Simulation summary

crystal  symmetry  method  remark  result
orthorhombic ordered Sn0.75Ge0.25O2  Immm  GAM  doubtful: it includes the strain energy of another functional's geometry  ΔE_mix vs. P42/mnm GeO2 and P42/mnm SnO2 31.98 meV/atom
orthorhombic Cd3SnS2Se2  Cmmm  r2SCAN+SOC  -  formation energy from the elements -0.6 eV/atom